PtHf2S6 in P-3m1, +1% uniaxial strain along [11-20]; HSE06+D3; computed band gap: 1.5 eV
La2Ba2O2Se2S in C2/m; DFT-HSE06; computed band gap: 2.8 eV
CsCl-type PdSc; DFT-r2SCAN; computed band gap: 0.0 eV; vs experimental value: band gap 0 eV (CsCl type, a metal, no gap)
magnesium aluminium oxide spinel, -3% biaxial strain in the (110) plane; DFT-PBEsol; computed band gap: 5.3 eV